| Formula | Space group | Case | Method | Remark | Result |
|---|---|---|---|---|---|
| InAl3BN5 | Cm | - | GGA-PBEsol | - | electron effective mass m* 0.32 m_0 |
| Ag2In2GaSn3 | C222 | +1% biaxial strain parallel to (100) | v2-sregTM | doubtful | density of electronic states g(E) within roughly 0.2 eV on either side of the Fermi level 0.345 states/eV per atom |
| InAlPAs | P3m1 | - | r²SCAN | - | volume per atom 24.2 Å^3/atom |
| NbCo4Al3 | I4/mmm | -1% biaxial strain in the (001) plane | MACE-MPA-0 (machine-learned potential) | - | E_strained − E_unstrained 1.125 meV/atom; mean in-plane stress (negative in compression) -1.420 GPa |